compound  space group  theory  result
NpOCl4  I4/m  DFT-HSE06  calculated band gap 2.59 eV
PtLaCaGe2  #12  DFT-r2SCAN  nearest neighbours (Ge–Ge) 2.48 Å; nearest neighbours (Pt–Ge) 2.51 Å; nearest neighbours (Ca–Pt) 3.08 Å; nearest neighbours (La–Ge) 3.17 Å
PuZnO4  #30  DFT-r2SCAN  electron mass (along b) 2.8 m_e; electron mass (along a) 5.6 m_e; electron mass (along c) 6.1 m_e
Ca3Fe2O6  I4/mmm  r2SCAN+U  electron mass (in the ab plane) 1.3 m_e; electron mass (along c) 1.7 m_e
InZn2Sr4  #166  DFT-r2SCAN  reflectance (450 nm) 55 %; reflectance (550 nm) 59 %; reflectance (633 nm) 62 %; reflectance (650 nm) 63 %
Al4Au8Y  #139  DFT-r2SCAN  volume 17.6 Å³ per atom
Nb7SrO9  #123  DFT-r2SCAN  volume 12.7 Å³ per atom
AgPd2Mg2Sc5  #127  DFT-r2SCAN  colour CIELAB (L*) 79; colour CIELAB (a*) 0.00; colour CIELAB (b*) 3; colour CIELAB (C*) 3
Ag4Pt5  #139  DFT-r2SCAN  reflectance (450 nm) 58 %; reflectance (550 nm) 65 %; reflectance (633 nm) 69 %; reflectance (650 nm) 70 %
SnCu2Tl2Br6  #12  r2SCAN+rVV10  energy above hull 98 meV/atom; cohesive energy 2.94 eV/atom; density 5.51 g/cm³; formation energy with spin-orbit coupling -0.599 eV/atom
Co2MgY3  #123  DFT-r2SCAN  reflectance (450 nm) 50 %; reflectance (550 nm) 51 %; reflectance (633 nm) 49 %; reflectance (650 nm) 49 %
Sn3NpLi2Se6  #12  r2SCAN+rVV10  energy above hull 48 meV/atom; cohesive energy 3.86 eV/atom; density 5.96 g/cm³; formation energy with spin-orbit coupling -0.949 eV/atom
KS2AtO8  #12  DFT-r2SCAN  energy above hull 0.0 meV/atom; density 3.68 g/cm³; formation energy with spin-orbit coupling -1.367 eV/atom
Ni2HoP2  #139  DFT-r2SCAN  resistivity times mean free path along worst axis 17.5 ×10⁻¹⁶ Ω m²
Sn3Pt3CeLa2  #38  DFT-r2SCAN  electrons per atom (filled shells, Ce 4f) 1.2; band centre from the Fermi level (filled shells, Ce 4f) -0.50 eV; electrons per atom (filled shells, Pt 5d) 8.9; band centre from the Fermi level (filled shells, Pt 5d) -3.76 eV; electrons per atom (filled shells, Sn 5s) 1.4; band centre from the Fermi level (filled shells, Sn 5s) -7.89 eV
C12H8CdN4O2  P21/c  r2SCAN+rVV10  calculated least direct gap 2.19 eV
SnGaO2F  #99  DFT-r2SCAN  bulk modulus 61 GPa
LaCO  #12  r2SCAN shifted to the HSE06 gap  onset of direct absorption at 1 per μm 4.85 eV; calculated onset above band gap 0.43 eV; onset of direct absorption at 10 per μm 5.21 eV; direct absorption at 589 nm 0.00 per μm; efficiency of an ideal solar cell 0.5 μm thick by direct absorption 0.0 %
Al4AuRh3  #123  DFT-r2SCAN  states at Fermi level with spin-orbit coupling 0.24 per eV per atom
Ga2Ir2Ba2B  #12  DFT-r2SCAN  formation energy -0.61 eV per atom
TlMgUCl6  P-31c  r2SCAN+U  magnetisation 0.12 T
HfPbTl2S4  #15  r2SCAN+rVV10  mean Bader basin volume (Tl) 28.9 Å³; mean Bader basin volume (Pb) 23.8 Å³; mean Bader basin volume (Hf) 12.6 Å³; mean Bader basin volume (S) 26.9 Å³
Ni5TiSi  #123  DFT-r2SCAN  absorption of a small sphere in water (400 to 700 nm) 11 μm²/μm³; absorption of a small sphere in water (700 to 1350 nm) 2.2 μm²/μm³
Zn6PtNi5  #65  DFT-r2SCAN  electrons per atom (filled shells, Ni 3d) 9.1; band centre from the Fermi level (filled shells, Ni 3d) -1.69 eV; electrons per atom (filled shells, Pt 5d) 9.3; band centre from the Fermi level (filled shells, Pt 5d) -3.76 eV; electrons per atom (filled shells, Zn 3d) 10; band centre from the Fermi level (filled shells, Zn 3d) -7.44 eV
AuZnAl  Fddd  DFT-r2SCAN  formation energy -0.31 eV per atom
IrNpPbO6  #163  DFT-HSE06  calculated band gap 1.44 eV
NbTi3O8  #36  r2SCAN+U  electron mass (along c) 4.3 m_e; electron mass (along b) 4.8 m_e; electron mass (along a) 8.1 m_e
TiHfCa2As4  #10  DFT-r2SCAN  elastic constant (C44) 63.9 GPa; elastic constant (C55) 63.3 GPa; elastic constant (C66) 51.7 GPa; elastic constant (C15) -20.9 GPa; elastic constant (C25) 21.0 GPa; elastic constant (C35) 0.1 GPa
CsLiZnPo2  I-4m2  r2SCAN+rVV10 shifted to the HSE06 gap  refractive index at long wavelengths 2.62; electronic permittivity 6.88; refractive index at 589 nm 2.98; birefringence at long wavelengths 0.043; birefringence at 589 nm 0.100; onset of direct absorption at 1 per μm 1.61 eV
CuBaF6  #2  DFT-HSE06  calculated band gap 1.97 eV
CuCoSr2P2  #187  DFT-r2SCAN  formation energy -0.83 eV per atom
Rb3UCl7  Cm  r2SCAN+U shifted to the HSE06 gap  refractive index at 589 nm (along a) 1.63; refractive index at 589 nm (perpendicular to the ab plane) 1.66; refractive index at 589 nm (along b) 1.66